orthorhombic Li$_{3}$Ca$_{2}$Sc$_{3}$ (space group Amm2) by DFT (LDA) (remark: doubtful: the cell and its end members may not have kept one structure) → energy of mixing from Ca5Sc3 and Li5Sc3 in the Cmmm structure 27.25 meV/atom